Task: estimate the LDA result for a 6-layer stack of BN in Ab Ca Ab Ca Ab Bc stacking (sites lettered from the bottom, anions in capitals) (remark: not checked against measurements).
Answer: interlayer distance between the facing atomic planes of layers 1 and 2 from the bottom 3.225 Å, interlayer distance between the facing atomic planes of layers 2 and 3 from the bottom 3.228 Å, interlayer distance between the facing atomic planes of layers 3 and 4 from the bottom 3.228 Å, interlayer distance between the facing atomic planes of layers 4 and 5 from the bottom 3.229 Å and interlayer distance between the facing atomic planes of layers 5 and 6 from the bottom 3.229 Å